DFT results

formula	system	method	remark	result
Ti(CH$_{3}$)Cl$_{3}$* + AlI$_{2}$* → Ti(CH$_{3}$)Cl$_{2}$* + AlClI$_{2}$* on Al$_{3}$Ti(110) (Al termination)	-	rev-vdW-DF2	-	Ti-Cl distance in the transition state (breaking bond) 3.38 Å; Cl-Al distance in the transition state (forming bond) 2.32 Å; magnitude of the transition state's imaginary frequency (rigid slab) 17 cm-1; net Bader charge on the adsorbate in the transition state -2.17 e; zero-point correction to the forward barrier -0.02 eV
reaction TiCpCl3* → TiCpCl2* + Cl* on Al-terminated γ-TiAl(110) precovered with 19.0 Ti per nm²	slab area 1.37 × 10⁻¹⁴ cm² per cell	rev-vdW-DF2	the surface itself rearranges; the layer rearranges into a lower form than its reference	Ti-Cl distance in the transition state (breaking bond) 2.94 Å; magnitude of the transition state's imaginary frequency (rigid slab) 92 cm-1; zero-point correction to the forward barrier -0.02 eV